DFT results

According to rev-vdW-DF2, the reaction H<sub>2</sub>O* → OH* + H* on Ru(0001) precovered with 1.3 COD per nm² (1.59 nm² cell, cod: 1,5-cyclooctadiene) (remark: this method missed its lab check on clean surfaces' barriers; the clean surface's cell may differ in width) has a coverage-induced shift of the transition-state energy from its clean-surface value, both relative to the gas phase of -0.06 eV.
At the RPBE//rev-vdW-DF2 level, the reaction Ir(C2H4)2(acac)* → Ir(C2H4)(acac)* + C2H4* on Ir(111) precovered with 5.6 CO per nm² (1.61 nm² cell, acac: acetylacetonate) (remark: it binds differently on the clean surface; the clean surface's value is doubtful) shows a coverage-induced shift of the transition-state energy from its clean-surface value, both relative to the gas phase of 2.03 eV.